Compound, Symmetry, System, Functional, Bulk modulus [GPa]
Ti2Cu2GeSiSb2, P-4m2, on the lattice of Zr2Cu2GeSiSb2, r2SCAN meta-GGA, 68